{"compound": "Ru substitution for Si at the (011) TB of C54 TiSi2", "system": "boundary solute density of one atom per 1.13 nm², a, b and c assigned from shortest to longest axis", "method": "RPBE", "remark": "not checked against measurements", "min E_seg vs. substitutional solute in bulk TiSi2 (E_seg < 0: segregation favored) [eV]": -0.57}